Simulation summary

1. decomposition N(CH3)3* → CH3N(CH2)CH3* + H* over Ni-terminated δ-Ni2Si(100), indexed with b < a < c: harmonic transition-state theory on RPBE//rev-vdW-DF2 log10(kf/s⁻¹) at 200 °C 0.8, log10(kf/s⁻¹) at 300 °C 2.8, log10(kf/s⁻¹) at 400 °C 4.2, log₁₀(k_−1/s⁻¹), reverse step, per site with θ = 1 for each reacting adsorbate, T = 300 °C 6.8, log₁₀ of the surface reaction probability per collision from the gas phase at 300 °C -9.7
2. dissociation of adsorbed cyclo[CH(O)CHCHCHCHCH] into adsorbed C6H6 and O on the Ir(111) surface: harmonic transition-state theory on optB88-vdW//rev-vdW-DF2 (remark: the same calculation in rev-vdW-DF2 missed its lab check on barriers) log10(kf/s⁻¹) at 200 °C 0.3, log10(kf/s⁻¹) at 300 °C 2.6, log10(kf/s⁻¹) at 400 °C 4.2, log₁₀(k_−1/s⁻¹), reverse step, per site with θ = 1 for each reacting adsorbate, T = 300 °C -2.1
3. dissociation of adsorbed TiCl3 into TiCl2* and Cl* on Al-terminated Al3Ti(110): harmonic transition-state theory on rev-vdW-DF2 (remark: this method missed its lab check on barriers) log10(kf/s⁻¹) at 200 °C 9.0, log10(kf/s⁻¹) at 300 °C 9.6, log10(kf/s⁻¹) at 400 °C 10.1, log₁₀(k_−1/s⁻¹), reverse step, per site with θ = 1 for each reacting adsorbate, T = 300 °C 11.6
4. reaction TiF4* + Si* → TiF3* + SiF* on Si-terminated C49-TiSi2(021) (axes a < c < b): harmonic transition-state theory on rev-vdW-DF2 (remark: this method missed its lab check on barriers; DFT didn't follow the whole path) log10(kf/s⁻¹) at 200 °C, per site at unit coverages 8.9, log10(kf/s⁻¹) at 300 °C, per site at unit coverages 9.4, log10(kf/s⁻¹) at 400 °C, per site at unit coverages 9.7
5. adsorbed SiCl + adsorbed H → adsorbed HCl + adsorbed Si over Mo(111): harmonic transition-state theory on optB88-vdW//rev-vdW-DF2 (remark: the same calculation in rev-vdW-DF2 missed its lab check on barriers; probably too high; only an estimate, as no saddle converged; a reactant or product has no intact minimum) log10(kf/s⁻¹) at 200 °C, per site at unit coverages -0.4, log10(kf/s⁻¹) at 300 °C, per site at unit coverages 2.2, log10(kf/s⁻¹) at 400 °C, per site at unit coverages 4.1
6. reaction Al(CH3CH(CH2)CH3)2(Cp)* → Al(CH3CH(CH2)CH3)(Cp)* + CH3CH(CH2)CH3* on Al-terminated θ-CuAl2(001): harmonic transition-state theory on optB88-vdW//rev-vdW-DF2 (remark: the same calculation in rev-vdW-DF2 missed its lab check on barriers) log10(kf/s⁻¹) at 200 °C 9.6, log10(kf/s⁻¹) at 300 °C 10.3, log10(kf/s⁻¹) at 400 °C 10.7, log₁₀ of the surface reaction probability per collision from the gas phase at 300 °C 0.0
7. reaction Ti(N(CH3)2)2(NH3)* → Ti(HN(CH3)2)(N(CH3)2)(NH2)* on N/Ti-terminated TiN(100): harmonic transition-state theory on RPBE//rev-vdW-DF2 log10(kf/s⁻¹) at 200 °C 6.8, log10(kf/s⁻¹) at 300 °C 7.9, log10(kf/s⁻¹) at 400 °C 8.7, log10(k_rev/s⁻¹) at 300 °C 6.3
8. the reaction CH2CNC* → CH2C* + CN* on Co(0001): harmonic transition-state theory on optB88-vdW//rev-vdW-DF2 (remark: the same calculation in rev-vdW-DF2 missed its lab check on barriers) log10(kf/s⁻¹) at 200 °C 10.6, log10(kf/s⁻¹) at 300 °C 11.2, log10(kf/s⁻¹) at 400 °C 11.6, log₁₀(k_−1/s⁻¹), reverse step, per site with θ = 1 for each reacting adsorbate, T = 300 °C 3.1
9. dissociation of adsorbed TaF5 into TaF4* and F* on Al-terminated Al3Ta(110): harmonic transition-state theory on RPBE//rev-vdW-DF2 log10(kf/s⁻¹) at 200 °C 12.2, log10(kf/s⁻¹) at 300 °C 12.3, log10(kf/s⁻¹) at 400 °C 12.4, log₁₀(k_−1/s⁻¹), reverse step, per site with θ = 1 for each reacting adsorbate, T = 300 °C 9.1, log₁₀ of the surface reaction probability per collision from the gas phase at 300 °C 0.0
10. the reaction RhCp(CO)2* → Rh(cyclo[CCHCHCHCH])(CO)2* + H* on Rh(111) precovered with 3.8 NH per nm², 1.57 nm² cell: harmonic transition-state theory on r²SCAN+rVV10//rev-vdW-DF2 (remark: the same calculation in rev-vdW-DF2 missed its lab check on clean surfaces' barriers; the slab's lower magnetic state isn't used; may be too fast, as any rise to the separated fragments isn't counted) log10(kf/s⁻¹) at 200 °C 7.3, log10(kf/s⁻¹) at 300 °C 8.3, log10(kf/s⁻¹) at 400 °C 9.0, common logarithm of the reaction probability per surface collision from the gas phase at 300 °C, layer blocking not included 0.0
11. dissociation of adsorbed SiH3N(CH3)2 into adsorbed SiH2N(CH3)2 and H on Ni/Si-terminated NiSi(111) at a preadsorbed Si coverage of 2.6 nm⁻², lateral cell area: 1.16 nm²: harmonic transition-state theory on RPBE//rev-vdW-DF2 (remark: the saddle is mainly another motion than the bond's breaking; may be too fast, as any rise to the separated fragments isn't counted; the reactant is unbound in this method, so this means little) log10(kf/s⁻¹) at 200 °C 7.1, log10(kf/s⁻¹) at 300 °C 8.0, log10(kf/s⁻¹) at 400 °C 8.7
12. reaction Ni(tmeda)* → Ni(CH3N(CH3)CH2CHN(CH3)CH3)* + H* on Si-terminated NiSi2(111), tmeda: tetramethylethylenediamine: harmonic transition-state theory on RPBE//rev-vdW-DF2 log10(kf/s⁻¹) at 200 °C 4.6, log10(kf/s⁻¹) at 300 °C 6.4, log10(kf/s⁻¹) at 400 °C 7.6, log₁₀(k_−1/s⁻¹), reverse step, per site with θ = 1 for each reacting adsorbate, T = 300 °C 8.9
13. bond scission of adsorbed BH2 that gives BH* and H* on ruthenium (10-11): harmonic transition-state theory on optB88-vdW//rev-vdW-DF2 (remark: the same calculation in rev-vdW-DF2 missed its lab check on barriers) log10(kf/s⁻¹) at 200 °C 12.5, log10(kf/s⁻¹) at 300 °C 12.6, log10(kf/s⁻¹) at 400 °C 12.7, log₁₀(k_−1/s⁻¹), reverse step, per site with θ = 1 for each reacting adsorbate, T = 300 °C 8.9
14. MoOCl3(ads) → MoCl3(ads) + O(ads) on hexagonal MoSi2(10-11) (Si termination): harmonic transition-state theory on rev-vdW-DF2 (remark: this method missed its lab check on barriers; the surface itself rearranges) log10(kf/s⁻¹) at 200 °C 4.1, log10(kf/s⁻¹) at 300 °C 5.6, log10(kf/s⁻¹) at 400 °C 6.6, log₁₀(k_−1/s⁻¹), reverse step, per site with θ = 1 for each reacting adsorbate, T = 300 °C 4.2, log₁₀ of the surface reaction probability per collision from the gas phase at 300 °C 0.0
15. N2* cracking to 2 atomic N* on an Al3Sc(111) slab with an Al/Sc mixed termination: harmonic transition-state theory on optB88-vdW//rev-vdW-DF2 (remark: the same calculation in rev-vdW-DF2 missed its lab check on barriers) log10(kf/s⁻¹) at 200 °C 10.9, log10(kf/s⁻¹) at 300 °C 11.3, log10(kf/s⁻¹) at 400 °C 11.7, log₁₀(k_−1/s⁻¹), reverse step, per site with θ = 1 for each reacting adsorbate, T = 300 °C -3.0, log₁₀ of the surface reaction probability per collision from the gas phase at 300 °C 0.0
16. the reaction Ta(N(CH3)2)3(NH3)* → Ta(N(CH3)2)3(NH2)* + H* on N-terminated ε-TaN(10-11): harmonic transition-state theory on RPBE//rev-vdW-DF2 log10(kf/s⁻¹) at 200 °C 9.5, log10(kf/s⁻¹) at 300 °C 10.1, log10(kf/s⁻¹) at 400 °C 10.6, log₁₀(k_−1/s⁻¹), reverse step, per site with θ = 1 for each reacting adsorbate, T = 300 °C -3.7